Simulation summary

Formula  Space group  Case  Theory  Remark  Result
rutile polymorph of TiO2  -  (111) film clamped to the lattice of RuO2, space group Cm, the ideal rutile cell's axes a ≤ b, single domain at 0 K and fixed strain  PBEsol  the same calculation in r2SCAN+rVV10 missed its lab check; a very soft mode makes the permittivity uncertain normal to the film; its symmetry isn't settled; undoped rutile TiO2 comes out much too soft  lower bound on the mean static permittivity 270; lower bound on the static permittivity normal to the film 350; static dielectric constant along a 137; static ε_r along b 137; lower bound on the static permittivity along c 550
amorphous Ta2O5 with 4.7 OH per nm², carrying the product of O-H* + Ru(dmbd)(CO)3 → O-Ru(CO)3(dmbd·H)*  -  reaction Ru(CO)3(dmbd·H)* + H2 → RuH(CO)3(dmbd·H)* + H* (with that H on an atom that held the fragment), 1.27 nm² cell, gas at 10 Pa  transition-state theory on rev-vdW-DF2//r2SCAN+rVV10  not checked against measurements; one patch of a glass that a learned potential made; the precursor's own reaction is doubtful; the saddle may be that of another motion; the slab has a lower form; with estimated vibrations  log10[k(250 °C)/s⁻¹] for the adsorbed precursor state reacting -0.6
amorphous In-Ga-Zn oxide (In:Ga:Zn = 2:2:1)  -  O atom (bonded to 1 In, 2 Ga and 1 Zn at 1.87 to 2.24 Å), defect-free, quenched sample 3  r²SCAN  such values missed their lab check; a learned potential made the glass  ¹⁷O quadrupolar coupling constant C_Q 3.45 MHz; η (EFG) 0.51
InP (indium monophosphide)  No. 216  substitutional Ge solute on the P site at a coherent (111) twin boundary, a rotation twin, charge -1  PBEsol on rescaled r2SCAN geometries (VASP)  not checked against measurements; uncertain by about 0.005 eV from the potential step across the fault  dopant segregation energy at the site closest to the fault plane, taken from the side of the polar fault with the lower dopant energy, negative values meaning segregation is favored 0.021 eV; dopant segregation energy at the most favorable site near the fault, taken from the side of the polar fault with the lower dopant energy, negative values meaning segregation is favored 0.009 eV